Relaxed structures from a DFT study of these cases:
- a regular As-As bond with added 2 H near the interface of Al2O3 on As-terminated GaAs(001)
- a regular As-As bond near the interface of Al2O3 on As-terminated GaAs(001)

They can include metastable forms and reference structures, such as a clean host or a free molecule. Learned potentials proposed many of the starting structures, and made any amorphous part.

A periodic cell (Al56As56Ga48H6O78, charge +2), relaxed in r2SCAN:
244
Lattice="11.3358 0 0 0 11.3358 0 -0.0883 -0.3394 31.3893" pbc="T T T"
As 10.118 4 0.223
As 3.594 3.532 0.285
As 1.134 6.547 0.309
As 0.85 0.395 0.399
H 11.282 5.251 0.412
As 7.499 7.322 0.35
As 10.299 10.018 0.574
As 4.82 10.149 0.751
As 6.524 0.575 0.944
Ga 8.475 5.397 1.578
Ga 11.266 2.466 1.732
Ga 2.693 5.274 1.723
Ga 5.324 2.662 1.77
Ga 0.018 8.059 1.834
Ga 5.855 8.191 1.91
Ga 2.735 11.015 1.918
Ga 8.542 10.921 2.096
As 7.032 3.943 3.038
As 4.21 6.745 3.083
As 1.341 3.861 3.233
As 9.838 6.71 3.211
As 4.103 1.157 3.324
As 9.892 1.166 3.305
As 1.422 9.478 3.28
As 7.12 9.535 3.483
Ga 5.627 5.337 4.533
Ga 8.397 2.579 4.623
Ga 11.26 5.289 4.624
Ga 2.851 8.069 4.657
Ga -0.011 10.979 4.652
Ga 5.593 11.037 4.698
Ga 2.723 2.539 4.751
Ga 8.526 8.074 4.784
As 4.228 3.956 6.043
As 1.386 6.686 6.04
As 1.349 1.058 6.111
As 7.039 1.117 6.058
As 9.837 3.923 6.071
As 7.009 6.683 6.076
As 4.203 9.556 6.064
As 9.927 9.573 6.093
Ga 5.616 2.52 7.471
Ga 11.248 2.48 7.496
Ga 2.8 5.317 7.501
Ga 8.435 5.306 7.512
Ga 0.008 8.132 7.472
Ga 5.627 8.148 7.489
Ga 2.791 10.969 7.495
Ga 8.467 11.002 7.474
As 4.214 1.078 8.867
As 9.855 1.068 8.922
As 1.361 3.891 8.892
As 7.025 3.895 8.91
As 4.203 6.749 8.911
As 9.882 6.743 8.864
As 1.391 9.543 8.896
As 7.049 9.577 8.883
Ga 2.786 2.463 10.303
Ga 8.426 2.481 10.341
Ga 5.628 5.326 10.317
Ga 11.276 5.321 10.305
Ga 8.482 8.149 10.298
Ga 2.795 8.154 10.347
Ga 5.637 11.013 10.3
Ga 11.3 10.951 10.296
As 1.384 1.018 11.696
As 4.203 3.903 11.695
As 9.82 3.941 11.717
As 1.356 6.727 11.73
As 7.069 6.732 11.713
As 4.215 9.611 11.711
As 9.882 9.556 11.72
As 7.026 1.07 11.764
Ga 11.24 2.441 13.017
Ga 2.779 5.287 13.122
Ga 5.674 8.201 13.071
Ga 5.609 2.528 13.163
Ga 8.429 5.328 13.235
Ga 11.272 8.128 13.164
Ga 2.82 10.996 13.19
Ga 8.487 10.972 13.152
As 1.345 3.776 14.414
As 4.281 6.747 14.435
As 9.893 1.088 14.503
As 7.089 9.52 14.545
As 4.212 1.138 14.598
As 9.882 6.737 14.65
As 1.387 9.524 14.564
As 6.988 3.904 14.662
Ga 11.216 5.058 15.867
Ga 2.852 8.057 15.884
Ga 0.034 11.039 15.945
Ga 5.779 11.078 15.876
Ga 8.471 2.425 16.028
Ga 2.723 2.523 16.045
Ga 5.46 5.308 16.036
Ga 8.515 8.205 16.124
As 1.894 6.038 17.013
H 3.046 10.79 16.994
As 4.135 9.759 17.158
As 9.554 10.102 17.158
As 9.958 3.718 17.412
As 7.047 1.027 17.529
As 1.332 1.062 17.515
As 3.685 4.348 17.46
As 6.971 6.75 17.515
H 0.245 2.137 17.663
H 5.917 2.083 17.66
H 1.425 6.36 18.414
Al 8.61 5.286 18.616
Al 10.033 9.845 19.431
Al 4.282 10.22 19.537
O 9.717 6.134 19.683
Al 6.395 7.402 19.777
O 10.916 8.335 19.96
O 5.315 0.285 20.085
O 5.094 8.728 20.147
O 8.404 10.136 20.134
O 2.57 10.338 20.07
O 8.159 4.36 20.154
O 2.252 7.504 20.237
Al 7.267 0.125 20.323
O 2.724 2.01 20.253
Al 1.459 0.601 20.351
O 5.468 3.24 20.416
Al 1.207 9.09 20.378
O 0.056 10.665 20.412
O 5.138 6.24 20.469
O 8.245 1.609 20.559
Al 4.434 1.788 20.572
O 0.242 1.99 20.612
O 0.345 4.649 20.599
Al 7.233 3.075 20.815
O 2.833 4.703 20.808
Al 1.536 5.93 20.779
Al 3.948 7.523 20.75
O 7.761 7.746 20.819
Al 1.527 3.286 20.931
Al 9.877 4.77 20.908
Al 9.608 7.435 20.925
Al 4.583 4.683 21.135
Al 9.974 1.674 21.288
Al 7.883 9.239 21.885
O 9.676 3.285 22.06
O 7.204 10.922 22.134
O 1.767 0.618 22.248
O 9.745 6.063 22.163
O 9.626 8.916 22.156
O 1.098 9.082 22.157
O 4.393 1.686 22.343
Al 10.959 10.144 22.376
O 10.143 0.416 22.5
O 1.309 6.383 22.503
O 3.765 7.682 22.482
O 6.997 2.907 22.592
O 1.475 3.448 22.871
O 4.832 4.507 22.854
O 4.124 10.226 22.923
Al 3.388 0.377 23.006
Al 2.068 7.919 23.024
O 6.685 8.529 23.185
Al 4.939 8.806 23.27
Al 5.434 2.605 23.442
Al 8.556 3.067 23.414
Al 1.335 1.795 23.536
Al 1.306 5.061 23.68
Al 7.506 0.229 23.765
Al 9.527 5.94 23.879
O 8.631 1.555 24.237
O 11.22 10.349 24.187
O 6.002 0.936 24.37
O 8.487 4.517 24.365
Al 10.045 0.414 24.513
O 2.72 1.12 24.485
O 8.75 7.387 24.469
O -0.039 1.816 24.59
Al 4.594 5.052 24.581
O 11.092 5.366 24.631
O 2.752 5.6 24.58
O 8.658 10.417 24.568
O 2.052 8.479 24.686
Al 6.729 7.667 24.831
O 4.964 3.321 24.958
O 6.271 5.933 25.026
O 4.925 8.247 24.95
Al 9.11 8.888 25.346
Al 0.776 9.526 25.402
Al 7.49 4.892 25.828
Al 3.483 8.998 25.815
O 4.237 10.598 25.949
Al 5.604 0.364 25.999
Al 2.845 0.54 26.174
O 7.57 8.508 26.282
O 10.724 8.755 26.296
Al -0.011 1.99 26.356
Al 10.815 5.13 26.439
Al 2.723 6.039 26.358
O 1.9 10.347 26.417
O 10.307 0.534 26.507
O 4.13 5.033 26.494
O 8.983 5.597 26.626
Al 4.727 3.387 26.728
O 4.455 1.517 26.846
O 1.698 1.865 26.83
O 6.981 0.054 26.934
O 10.633 3.475 26.962
O 6.562 3.84 26.977
O 1.121 5.629 26.951
O 3.162 7.677 26.979
Al 7.714 8.385 28.007
Al 11.116 8.691 28.108
Al 10.325 0.332 28.274
O 3.749 3.145 28.44
Al 8.829 5.626 28.402
O 7.432 6.719 28.531
Al 6.936 0.123 28.647
Al 1.741 2.365 28.57
O 9.409 8.605 28.631
Al 4.443 1.388 28.746
Al 6.823 3.556 28.736
O 10.545 5.504 28.686
O 1.031 7.617 28.699
O 0.183 10.351 28.679
O 11.174 1.79 28.773
Al 2.957 7.703 28.771
Al 10.558 3.549 28.946
O 8.518 3.967 28.924
Al 1.044 5.74 28.87
O 5.137 -0.248 29.005
O 6.24 1.921 29.009
O 8.799 0.034 29.131
O 2.656 0.89 29.087
O 1.066 3.904 29.122
O 2.899 5.896 29.103
O 7.115 9.53 29.238
O 4.843 7.783 29.307
O 5.669 4.841 29.417
O 2.935 9.425 29.389
Al 3.902 4.485 29.642
Al 1.746 10.745 29.552
Al 4.749 9.541 29.746
Al 6.097 6.556 29.759
Al 8.809 9.741 29.952
H 6.811 0.397 30.875

A periodic cell (Al56As56Ga48H6O78, charge +2), relaxed in r2SCAN:
244
Lattice="11.3358 0 0 0 11.3358 0 -0.0883 -0.3394 31.3893" pbc="T T T"
As 10.115 4.014 0.224
As 3.586 3.54 0.29
As 1.13 6.56 0.308
As 0.843 0.402 0.398
H 11.276 5.265 0.412
As 7.492 7.332 0.354
As 10.293 10.026 0.58
As 4.811 10.157 0.754
As 6.516 0.583 0.944
Ga 8.469 5.41 1.582
Ga 11.256 2.477 1.735
Ga 2.686 5.287 1.723
Ga 5.317 2.669 1.772
Ga 0.011 8.069 1.836
Ga 5.846 8.2 1.914
Ga 2.725 11.024 1.92
Ga 8.532 10.93 2.098
As 7.021 3.957 3.038
As 4.199 6.76 3.087
As 1.33 3.875 3.233
As 9.829 6.723 3.215
As 4.092 1.168 3.325
As 9.878 1.179 3.306
As 1.409 9.491 3.283
As 7.108 9.547 3.486
Ga 5.615 5.354 4.535
Ga 8.383 2.595 4.626
Ga 11.25 5.303 4.627
Ga 2.837 8.086 4.66
Ga 5.58 11.05 4.701
Ga 11.309 10.995 4.653
Ga 2.711 2.553 4.75
Ga 8.515 8.089 4.787
As 4.215 3.973 6.041
As 1.373 6.7 6.043
As 1.336 1.074 6.11
As 7.026 1.132 6.06
As 9.825 3.936 6.073
As 6.998 6.698 6.08
As 4.19 9.57 6.068
As 9.913 9.589 6.097
Ga 5.601 2.54 7.471
Ga 11.234 2.496 7.498
Ga 2.786 5.336 7.503
Ga 8.421 5.322 7.514
Ga -0.008 8.149 7.474
Ga 5.613 8.166 7.491
Ga 2.776 10.989 7.495
Ga 8.451 11.018 7.476
As 4.202 1.095 8.867
As 9.843 1.082 8.924
As 1.351 3.906 8.892
As 7.012 3.91 8.913
As 4.192 6.764 8.914
As 9.871 6.757 8.867
As 1.379 9.56 8.896
As 7.036 9.591 8.887
Ga 2.777 2.487 10.306
Ga 8.41 2.496 10.341
Ga 5.613 5.344 10.322
Ga 11.26 5.339 10.305
Ga 2.781 8.178 10.346
Ga 8.464 8.162 10.298
Ga 5.621 11.034 10.299
Ga 11.286 10.969 10.295
As 1.373 1.037 11.692
As 4.204 3.91 11.706
As 9.809 3.952 11.716
As 1.355 6.737 11.727
As 7.058 6.743 11.719
As 4.205 9.629 11.713
As 9.876 9.561 11.719
As 7.017 1.078 11.767
Ga 11.232 2.463 13.013
Ga 2.777 5.311 13.124
Ga 5.658 8.218 13.07
Ga 8.477 10.977 13.144
Ga 5.607 2.535 13.179
Ga 8.405 5.333 13.236
Ga 11.26 8.134 13.161
Ga 2.807 11.025 13.184
As 1.318 3.821 14.407
As 4.261 6.784 14.446
As 9.855 1.123 14.49
As 1.357 9.563 14.543
As 7.058 9.559 14.547
As 4.166 1.184 14.611
As 9.871 6.735 14.643
As 6.983 3.909 14.686
Ga 11.182 5.061 15.897
Ga 2.81 8.123 15.871
Ga 0.007 11.112 15.899
Ga 5.727 11.133 15.87
Ga 2.674 2.597 16.044
Ga 5.446 5.33 16.034
Ga 8.498 2.473 16.065
Ga 8.456 8.178 16.092
As 1.86 6.094 17
As 9.675 9.959 17.139
As 4.34 9.571 17.17
H 2.531 -0.056 17.256
H 5.44 8.548 17.328
As 1.435 0.97 17.489
As 7.086 0.999 17.524
As 10.126 3.576 17.473
As 3.65 4.407 17.462
As 7.062 6.632 17.532
H 5.994 2.073 17.726
H 1.389 6.416 18.401
Al 8.727 5.181 18.589
Al 10.043 9.831 19.446
Al 4.286 10.203 19.52
O 9.754 6.099 19.686
Al 6.423 7.363 19.771
O 10.928 8.319 19.96
O 2.573 10.329 20.045
O 5.321 0.267 20.077
O 8.203 4.316 20.146
O 5.114 8.709 20.146
O 8.412 10.115 20.12
O 2.271 7.489 20.241
Al 7.274 0.101 20.319
O 2.736 1.991 20.251
Al 1.459 0.595 20.358
O 5.484 3.221 20.414
Al 1.222 9.074 20.374
O 0.063 10.653 20.412
O 5.157 6.218 20.472
O 8.255 1.582 20.565
Al 4.446 1.77 20.573
O 0.254 1.977 20.629
O 0.367 4.632 20.616
Al 7.251 3.054 20.813
O 2.851 4.685 20.816
Al 1.555 5.914 20.785
Al 3.97 7.505 20.751
O 7.782 7.721 20.817
Al 1.544 3.27 20.937
Al 9.9 4.744 20.924
Al 9.624 7.406 20.919
Al 4.6 4.664 21.137
Al 9.984 1.656 21.295
Al 7.894 9.212 21.886
O 9.693 3.263 22.075
O 7.216 10.896 22.13
O 9.755 6.044 22.169
O 9.639 8.898 22.15
O 1.114 9.071 22.153
O 1.78 0.602 22.251
O 4.405 1.67 22.343
Al 10.97 10.124 22.38
O 10.151 0.395 22.503
O 1.322 6.371 22.506
O 3.781 7.663 22.482
O 7.01 2.892 22.591
O 1.492 3.433 22.879
O 4.846 4.487 22.856
O 4.131 10.208 22.919
Al 3.401 0.362 23.009
Al 2.084 7.908 23.023
O 6.696 8.507 23.183
Al 4.951 8.791 23.269
Al 5.445 2.595 23.441
Al 8.565 3.049 23.42
Al 1.346 1.78 23.539
Al 1.317 5.048 23.684
Al 7.515 0.208 23.761
Al 9.536 5.924 23.885
O 8.638 1.535 24.238
O 11.229 10.329 24.189
O 6.011 0.918 24.366
O 8.495 4.5 24.37
Al 10.053 0.396 24.514
O 2.731 1.105 24.487
O 8.759 7.373 24.47
O -0.03 1.798 24.59
Al 4.604 5.037 24.584
O 11.101 5.353 24.635
O 2.764 5.587 24.581
O 8.666 10.399 24.568
O 2.065 8.468 24.685
Al 6.739 7.653 24.833
O 4.977 3.306 24.961
O 6.279 5.919 25.026
O 4.937 8.237 24.95
Al 9.12 8.873 25.349
Al 0.786 9.51 25.406
Al 7.496 4.878 25.83
Al 3.494 8.985 25.815
O 4.245 10.586 25.948
Al 5.611 0.352 25.998
Al 2.851 0.527 26.177
O 7.579 8.494 26.284
O 10.732 8.741 26.299
Al -0.004 1.978 26.356
Al 10.823 5.12 26.444
Al 2.734 6.026 26.36
O 1.907 10.335 26.42
O 10.313 0.521 26.509
O 4.14 5.02 26.496
O 8.988 5.587 26.626
Al 4.735 3.373 26.73
O 4.461 1.505 26.847
O 1.704 1.853 26.833
O 6.988 0.044 26.934
O 10.638 3.463 26.961
O 6.569 3.828 26.981
O 1.131 5.617 26.951
O 3.172 7.666 26.979
Al 7.72 8.377 28.009
Al 11.121 8.682 28.111
Al 10.329 0.322 28.276
O 3.758 3.136 28.442
Al 8.834 5.618 28.401
O 7.438 6.711 28.535
Al 6.941 0.113 28.647
Al 1.743 2.355 28.572
O 9.415 8.597 28.635
Al 4.447 1.378 28.747
Al 6.828 3.547 28.74
O 10.551 5.496 28.678
O 1.037 7.608 28.696
O 0.187 10.342 28.682
O 11.178 1.781 28.775
Al 2.961 7.695 28.772
Al 10.561 3.54 28.945
O 8.525 3.959 28.924
Al 1.05 5.731 28.869
O 5.141 -0.258 29.003
O 6.245 1.912 29.011
O 8.803 0.027 29.132
O 2.661 0.882 29.093
O 1.069 3.895 29.123
O 2.904 5.887 29.102
O 7.12 9.523 29.238
O 4.845 7.778 29.31
O 5.676 4.834 29.421
O 2.935 9.418 29.391
Al 3.907 4.478 29.643
Al 1.747 10.738 29.558
Al 4.747 9.535 29.75
Al 6.1 6.551 29.762
Al 8.812 9.734 29.955
H 6.802 0.405 30.875

A periodic cell (Al56As56Ga48H6O78, charge +1, net moment 1 μB), relaxed in r2SCAN:
244
Lattice="11.3358 0 0 0 11.3358 0 -0.0883 -0.3394 31.3893" pbc="T T T"
As 9.633 3.433 0.053
As 3.642 3.495 0.261
As 1.097 6.508 0.263
As 7.529 7.255 0.296
As 1.054 0.488 0.424
H 0.041 5.451 0.527
As 10.316 10.053 0.497
As 4.901 10.146 0.726
As 6.6 0.583 0.909
Ga 8.574 5.248 1.4
Ga 11.233 2.482 1.588
Ga 2.713 5.261 1.681
Ga -0.005 8.118 1.749
Ga 5.41 2.654 1.753
Ga 5.915 8.167 1.869
Ga 2.849 11.049 1.887
Ga 8.609 10.9 2.038
As 7.096 3.945 3.01
As 4.254 6.723 3.038
As 1.339 3.836 3.148
As 9.868 6.666 3.095
As 1.478 9.48 3.196
As 9.966 1.139 3.263
As 4.192 1.16 3.315
As 7.171 9.523 3.44
Ga 5.67 5.311 4.487
Ga 11.293 5.286 4.542
Ga 8.454 2.539 4.563
Ga 2.876 8.066 4.59
Ga 0.042 10.95 4.591
Ga 2.742 2.529 4.676
Ga 8.578 8.021 4.693
Ga 5.654 11.016 4.673
As 7.1 1.094 6.033
As 4.258 3.93 5.998
As 9.886 3.906 6.021
As 1.422 6.666 5.99
As 7.06 6.662 6.035
As 4.24 9.536 6.027
As 9.984 9.518 6.032
As 1.402 1.03 6.065
Ga 5.656 2.497 7.421
Ga 11.299 2.456 7.427
Ga 2.837 5.301 7.438
Ga 0.049 8.097 7.434
Ga 5.674 8.131 7.426
Ga 8.53 10.955 7.4
Ga 8.482 5.281 7.463
Ga 2.836 10.951 7.461
As 1.41 3.863 8.846
As 7.113 9.543 8.836
As 9.916 1.023 8.86
As 4.269 1.055 8.854
As 7.07 3.869 8.883
As 4.25 6.726 8.858
As 9.93 6.703 8.857
As 1.432 9.512 8.879
Ga 5.718 10.982 10.245
Ga 8.492 2.431 10.262
Ga 2.835 2.46 10.263
Ga -0.013 5.262 10.269
Ga 5.665 5.319 10.266
Ga 2.853 8.12 10.301
Ga 8.515 8.12 10.263
Ga -0.008 10.919 10.262
As 1.426 0.998 11.655
As 7.119 1.033 11.733
As 9.881 3.845 11.693
As 4.258 3.905 11.684
As 1.414 6.673 11.695
As 7.11 6.696 11.706
As 9.899 9.527 11.722
As 4.321 9.557 11.665
Ga 11.287 2.365 13.031
Ga 5.724 2.535 13.074
Ga 2.823 5.272 13.128
Ga 11.297 8.052 13.089
Ga 5.735 8.163 13.088
Ga 2.912 10.974 13.053
Ga 8.472 5.246 13.152
Ga 8.518 10.943 13.184
As 1.365 3.747 14.429
As 1.454 9.519 14.378
As 4.288 1.161 14.453
As 4.301 6.767 14.503
As 9.944 1.029 14.6
As 9.89 6.64 14.566
As 7.079 9.533 14.64
As 7.054 3.867 14.671
Ga 2.828 2.48 15.93
Ga 11.221 5.028 15.878
Ga 2.8 8.14 15.872
Ga 0.111 10.895 15.878
Ga 5.673 11.123 15.887
Ga 5.506 5.283 16.027
Ga 8.583 8.153 16.044
Ga 8.561 2.457 16.072
As 1.902 6.047 17.03
As 10.571 9.023 17.092
As 3.699 10.172 17.15
As 1.891 0.603 17.371
As 3.688 4.311 17.436
As 7.107 0.978 17.512
As 10.127 3.62 17.529
As 7.04 6.699 17.504
H 6.068 2.072 17.784
H 1.42 6.254 18.464
Al 8.711 5.276 18.58
H 2.891 2.319 19.093
Al 10.193 9.826 19.245
Al 4.469 10.26 19.396
O 9.672 6.218 19.729
Al 6.407 7.379 19.731
O 8.65 10.263 19.891
O 0.38 10.655 19.95
O 2.927 1.995 20.029
O 5.129 8.722 20.02
O 5.476 0.277 20.082
Al 7.452 0.117 20.202
O 8.173 4.409 20.162
O 10.878 8.388 20.197
Al 1.475 0.681 20.289
O 2.233 7.568 20.25
O 5.512 3.29 20.41
Al 1.17 9.092 20.417
O 2.897 10.293 20.42
O 8.286 1.665 20.529
O 0.331 2.088 20.518
O 5.087 6.269 20.483
Al 4.645 1.761 20.575
O 0.268 4.764 20.683
Al 3.95 7.603 20.725
Al 7.276 3.116 20.813
Al 1.497 6.01 20.789
O 7.694 7.854 20.847
O 2.757 4.687 20.859
Al 9.807 4.854 20.958
Al 9.531 7.492 20.987
Al 1.371 3.442 21.12
Al 4.547 4.703 21.135
Al 10.016 1.717 21.189
H 3.236 10.242 21.376
O 9.716 3.293 22.048
Al 7.787 9.165 22.076
O 7.307 10.89 22.057
O 10.321 0.364 22.208
O 1.868 0.851 22.153
O 9.629 6.104 22.232
O 1.063 9.214 22.201
O 4.424 1.775 22.312
O 9.519 8.894 22.304
O 1.269 6.449 22.526
O 3.7 7.813 22.452
O 7.032 2.938 22.584
Al 10.827 10.072 22.562
O 4.044 10.328 22.778
O 4.818 4.534 22.854
O 1.348 3.51 22.97
Al 3.415 0.536 23.059
Al 2.006 7.979 23.061
O 6.558 8.593 23.268
Al 4.82 8.907 23.335
Al 5.459 2.715 23.428
Al 8.601 3.075 23.416
Al 1.231 1.811 23.599
Al 7.504 0.226 23.714
Al 1.226 5.163 23.78
Al 9.447 5.975 23.968
O 8.68 1.503 24.127
O 5.996 0.943 24.31
O 11.146 10.41 24.29
O 8.441 4.505 24.388
O 2.649 1.162 24.498
O 8.629 7.426 24.501
Al 4.537 5.08 24.619
O 2.716 5.673 24.605
O 8.609 10.417 24.606
O 11.231 1.777 24.7
O 11.026 5.462 24.696
O 1.972 8.547 24.706
Al 9.97 0.412 24.809
O 4.912 3.334 24.948
Al 6.61 7.693 24.908
O 6.213 5.951 25.034
O 4.802 8.287 24.975
Al 9.013 8.881 25.441
Al 0.704 9.55 25.505
O 4.201 10.658 25.835
Al 7.444 4.91 25.866
Al 3.383 9.071 25.889
Al 5.582 0.409 25.98
Al 2.816 0.608 26.22
O 7.447 8.551 26.315
Al 2.698 6.059 26.447
O 10.643 8.779 26.356
O 1.9 10.374 26.44
Al -0.073 2.01 26.533
O 4.108 5.051 26.481
O 10.221 0.518 26.609
Al 10.764 5.177 26.57
O 8.915 5.669 26.618
Al 4.691 3.403 26.746
O 4.423 1.543 26.823
O 1.678 1.933 26.818
O 6.96 0.107 26.91
O 10.523 3.508 26.959
O 6.513 3.833 26.963
O 1.1 5.633 26.978
O 3.111 7.719 27.005
Al 7.608 8.391 28.043
Al 11.027 8.691 28.226
Al 10.267 0.296 28.402
O 3.691 3.17 28.417
Al 8.771 5.69 28.413
O 7.326 6.719 28.486
Al 6.892 0.158 28.642
Al 1.742 2.41 28.578
O 10.503 5.562 28.622
O 11.161 1.792 28.666
O 0.995 7.642 28.725
O 9.295 8.603 28.656
O 0.166 10.35 28.716
Al 4.406 1.415 28.771
Al 6.781 3.582 28.75
Al 2.93 7.729 28.813
O 8.448 4.044 28.885
O 5.094 -0.22 28.955
O 2.637 0.894 28.996
O 6.194 1.946 28.98
Al 1.005 5.764 28.962
O 2.876 5.9 29.049
Al 10.485 3.548 29.107
O 1.004 3.913 29.144
O 8.707 -0.031 29.154
O 6.951 9.522 29.231
O 4.796 7.768 29.31
O 5.612 4.844 29.376
O 2.948 9.45 29.385
Al 1.759 10.767 29.602
Al 3.864 4.497 29.657
Al 4.807 9.545 29.727
Al 6.044 6.542 29.78
Al 8.632 9.674 30.084
H 6.861 0.454 30.839

A periodic cell (Al56As56Ga48H6O78, charge +2), relaxed in HSE06:
244
Lattice="11.3358 0 0 0 11.3358 0 -0.0883 -0.3394 31.3893" pbc="T T T"
As 9.609 3.462 0.024
As 1.092 6.491 0.248
As 3.611 3.49 0.252
As 7.558 7.352 0.287
As 0.855 0.405 0.387
H 0.031 5.438 0.515
As 10.339 10.029 0.553
As 4.856 10.159 0.742
As 6.561 0.574 0.914
Ga 8.585 5.297 1.382
Ga 11.16 2.534 1.618
Ga 5.385 2.674 1.745
Ga 2.706 5.261 1.678
Ga 0.041 8.061 1.793
Ga 5.9 8.179 1.873
Ga 2.757 11.02 1.887
Ga 8.582 10.934 2.084
As 7.082 3.975 2.98
As 4.243 6.728 3.029
As 1.322 3.846 3.145
As 9.848 6.673 3.106
As 1.446 9.474 3.233
As 4.133 1.163 3.274
As 9.947 1.162 3.286
As 7.147 9.532 3.448
Ga 5.658 5.317 4.487
Ga 8.415 2.57 4.567
Ga 11.276 5.288 4.555
Ga 2.877 8.061 4.606
Ga 0.013 10.961 4.622
Ga 2.719 2.534 4.679
Ga 8.557 8.031 4.71
Ga 5.61 11.033 4.658
As 7.063 1.109 6.019
As 4.24 3.937 5.99
As 9.863 3.915 6.026
As 1.405 6.672 5.992
As 7.039 6.665 6.038
As 4.224 9.547 6.03
As 9.957 9.526 6.045
As 1.385 1.04 6.074
Ga 5.633 2.509 7.428
Ga 11.278 2.466 7.439
Ga 2.821 5.305 7.444
Ga 0.034 8.105 7.446
Ga 5.658 8.139 7.436
Ga 8.497 10.971 7.402
Ga 8.464 5.291 7.478
Ga 2.818 10.958 7.474
As 7.093 9.554 8.839
As 9.891 1.032 8.862
As 4.251 1.064 8.86
As 1.393 3.872 8.85
As 7.051 3.876 8.889
As 4.232 6.734 8.861
As 9.915 6.712 8.864
As 1.417 9.52 8.887
Ga 8.473 2.439 10.275
Ga 2.817 2.469 10.274
Ga -0.027 5.271 10.283
Ga 5.648 5.328 10.275
Ga 2.837 8.126 10.314
Ga 8.5 8.132 10.272
Ga -0.028 10.928 10.269
Ga 5.7 10.992 10.256
As 1.41 1.005 11.661
As 7.102 1.039 11.745
As 4.242 3.913 11.692
As 9.867 3.853 11.702
As 1.401 6.681 11.707
As 7.097 6.704 11.711
As 9.884 9.537 11.73
As 4.307 9.564 11.673
Ga 11.274 2.371 13.043
Ga 5.708 2.543 13.086
Ga 2.812 5.28 13.143
Ga 11.283 8.062 13.102
Ga 5.725 8.171 13.098
Ga 2.898 10.982 13.063
Ga 8.458 5.254 13.162
Ga 8.503 10.95 13.198
As 1.353 3.754 14.441
As 1.44 9.533 14.389
As 4.272 1.168 14.468
As 4.291 6.778 14.51
As 9.929 1.037 14.614
As 9.875 6.65 14.575
As 7.042 3.873 14.682
As 7.068 9.538 14.655
Ga 2.815 2.491 15.947
Ga 11.204 5.037 15.884
Ga 2.78 8.143 15.876
Ga 0.09 10.899 15.893
Ga 5.661 11.129 15.899
Ga 5.498 5.293 16.031
Ga 8.549 2.467 16.089
Ga 8.575 8.159 16.063
As 1.897 6.05 17.023
As 10.587 9.003 17.098
As 3.678 10.181 17.152
As 1.885 0.596 17.388
As 3.673 4.333 17.437
As 7.092 0.987 17.529
As 10.132 3.617 17.54
As 7.044 6.691 17.508
H 6.054 2.08 17.807
H 1.433 6.293 18.451
Al 8.716 5.272 18.583
H 2.915 2.304 19.084
Al 10.2 9.814 19.249
Al 4.474 10.246 19.392
O 9.671 6.216 19.734
Al 6.414 7.369 19.736
O 8.661 10.26 19.895
O 2.949 1.981 20.014
O 5.133 8.705 20.006
O 0.378 10.649 19.974
O 5.481 0.261 20.08
Al 7.464 0.118 20.185
O 8.18 4.406 20.166
O 10.887 8.381 20.202
Al 1.479 0.685 20.256
O 2.238 7.552 20.259
O 5.523 3.278 20.413
Al 1.178 9.085 20.421
O 2.903 10.257 20.415
O 8.302 1.66 20.528
O 0.338 2.089 20.513
O 5.091 6.258 20.491
Al 4.659 1.748 20.57
O 0.275 4.768 20.685
Al 3.957 7.594 20.721
Al 7.289 3.109 20.81
Al 1.51 6.001 20.805
O 7.7 7.854 20.849
O 2.761 4.674 20.866
Al 9.81 4.856 20.955
Al 9.535 7.489 20.99
Al 1.369 3.442 21.118
Al 4.553 4.689 21.135
Al 10.026 1.716 21.193
H 3.232 10.218 21.365
O 9.723 3.293 22.043
O 1.885 0.852 22.13
Al 7.8 9.173 22.064
O 7.321 10.893 22.052
O 10.34 0.38 22.234
O 9.638 6.101 22.235
O 1.073 9.204 22.202
O 4.444 1.758 22.308
O 9.528 8.898 22.302
O 3.719 7.807 22.449
O 1.284 6.444 22.535
Al 10.841 10.075 22.542
O 7.042 2.928 22.579
O 4.044 10.315 22.784
O 4.823 4.512 22.855
Al 3.422 0.525 23.038
O 1.351 3.503 22.964
Al 2.026 7.976 23.049
O 6.577 8.599 23.269
Al 4.839 8.903 23.329
Al 5.471 2.706 23.419
Al 8.606 3.072 23.406
Al 1.243 1.801 23.57
Al 7.524 0.229 23.704
Al 1.235 5.152 23.774
Al 9.452 5.963 23.967
O 8.696 1.507 24.123
O 6.021 0.932 24.315
O 11.164 10.405 24.275
O 8.443 4.497 24.383
O 2.657 1.153 24.477
O 8.639 7.416 24.503
Al 4.55 5.06 24.615
O 2.727 5.649 24.6
O 8.631 10.424 24.599
O 11.259 1.779 24.689
O 11.033 5.445 24.694
O 1.993 8.535 24.696
Al 9.996 0.415 24.776
O 4.947 3.323 24.949
Al 6.632 7.691 24.902
O 6.22 5.95 25.035
O 4.826 8.287 24.97
Al 9.031 8.883 25.416
Al 0.727 9.546 25.478
O 4.214 10.652 25.828
Al 7.444 4.901 25.856
Al 3.401 9.062 25.871
Al 5.599 0.398 25.977
Al 2.836 0.59 26.187
O 7.48 8.55 26.316
O 10.665 8.773 26.331
Al 2.709 6.049 26.423
O 1.92 10.359 26.424
Al -0.037 2.004 26.506
O 4.108 5.029 26.472
O 10.249 0.528 26.586
Al 10.777 5.161 26.558
O 8.926 5.64 26.607
Al 4.706 3.389 26.739
O 4.432 1.527 26.823
O 1.705 1.898 26.826
O 6.962 0.093 26.925
O 10.562 3.493 26.974
O 6.513 3.839 26.974
O 1.114 5.627 26.967
O 3.129 7.707 26.989
Al 7.649 8.402 28.042
Al 11.059 8.682 28.177
Al 10.297 0.309 28.365
O 3.718 3.158 28.416
Al 8.781 5.666 28.394
O 7.362 6.731 28.487
Al 6.905 0.144 28.649
Al 1.757 2.395 28.579
O 10.515 5.547 28.604
O 11.196 1.785 28.673
O 1.01 7.632 28.703
O 9.344 8.605 28.651
O 0.171 10.341 28.682
Al 4.42 1.4 28.764
Al 6.777 3.581 28.756
Al 2.939 7.72 28.79
O 8.441 4.039 28.884
Al 1.022 5.755 28.927
O 5.106 -0.239 28.965
O 6.198 1.937 28.988
O 8.754 -0.002 29.148
O 2.643 0.894 29.062
Al 10.522 3.545 29.076
O 1.033 3.91 29.133
O 2.891 5.901 29.052
O 7.041 9.545 29.245
O 4.81 7.79 29.305
O 5.626 4.862 29.41
O 2.929 9.439 29.384
Al 3.873 4.492 29.648
Al 1.739 10.752 29.58
Al 4.755 9.552 29.748
Al 6.071 6.571 29.767
Al 8.724 9.711 30.025
H 6.835 0.409 30.842
